Calculated properties

With r²SCAN, we obtain for bcc cobalt (remark: doubtful: it includes the strain energy of another functional's geometry) an E − E$_{hcp}$ of -43.78 meV per atom.
With r²SCAN, we obtain for beta-hafnium (remark: doubtful: it includes the strain energy of another functional's geometry) an E − E$_{hcp}$ of 179.4 meV per atom.